DFT results

| Crystal | Space group | Functional | Formation energy [eV per atom] |
|---|---|---|---|
| tetragonal Ba1 O1 Ra1 Se1 | P4/nmm, No. 129 | DFT (r2SCAN) | -2.48 |
| trigonal Ag2 I6 Pd1 | P-31m, No. 162 | r²SCAN+rVV10 | -0.18 |